{"compound": "AlTi3N5", "space_group": "Cm", "method": "DFT (r2SCAN)", "mass density [g/cm3]": 4.19, "E_coh per atom [eV per atom]": 6.18}
{"compound": "Ti6SnSb", "space_group": "Pm-3", "method": "DFT (PBE)", "mass density [g/cm3]": 6.12, "E_coh per atom [eV per atom]": 5.03, "total DOS at the Fermi energy [per eV per atom]": 1.80}
{"compound": "Na2PtSe2", "space_group": "Cmc21", "method": "DFT (r2SCAN)", "mass density [g/cm3]": 5.88, "energy relative to competing phases [meV atom⁻¹]": -34, "E_coh per atom [eV per atom]": 3.55}
{"compound": "AgPt3O4", "space_group": "Pm-3n", "method": "DFT (r2SCAN)", "mass density [g/cm3]": 13.17, "E_coh per atom [eV per atom]": 4.36, "total DOS at the Fermi energy [per eV per atom]": 0.216}
{"compound": "PuMnH8", "space_group": "Fm-3m", "method": "DFT (r2SCAN)", "mass density [g/cm3]": 7.72, "E_coh per atom [eV per atom]": 2.57, "total DOS at the Fermi energy [per eV per atom]": 0.373}
{"compound": "SnTaS3", "space_group": "Pma2", "method": "DFT (r2SCAN)", "mass density [g/cm3]": 5.70, "energy relative to competing phases [meV atom⁻¹]": 56, "E_coh per atom [eV per atom]": 4.88, "total DOS at the Fermi energy [per eV per atom]": 0.40}
{"compound": "Ge2W5As2Te10", "space_group": "P-6m2", "method": "r2SCAN+rVV10", "mass density [g/cm3]": 8.56, "energy relative to competing phases [meV atom⁻¹]": 45, "E_coh per atom [eV per atom]": 4.34}
{"compound": "CaCdZn", "space_group": "Imm2", "method": "DFT (r2SCAN)", "mass density [g/cm3]": 5.16, "total DOS at the Fermi energy [per eV per atom]": 0.50}
{"compound": "Sc2CuGa3", "space_group": "I-42d", "method": "DFT (r2SCAN)", "mass density [g/cm3]": 5.41, "energy relative to competing phases [meV atom⁻¹]": 107, "total DOS at the Fermi energy [per eV per atom]": 0.09}
{"compound": "LiSrAlP2", "space_group": "I-4m2", "method": "DFT (r2SCAN)", "mass density [g/cm3]": 3.08, "energy relative to competing phases [meV atom⁻¹]": 78, "E_coh per atom [eV per atom]": 3.77}
{"compound": "HgPtF6", "space_group": "R-3", "experiment": "density = 7.55 g/cm³ (LiSbF6 type, powder)", "method": "r2SCAN+rVV10", "mass density [g/cm3]": 7.76, "energy relative to competing phases [meV atom⁻¹]": -77, "E_coh per atom [eV per atom]": 3.13}
{"compound": "U4Rh7Sb6", "space_group": "Im-3m", "method": "DFT (PBE)", "mass density [g/cm3]": 11.56, "energy relative to competing phases [meV atom⁻¹]": 103, "E_coh per atom [eV per atom]": 5.22, "total DOS at the Fermi energy [per eV per atom]": 1.32}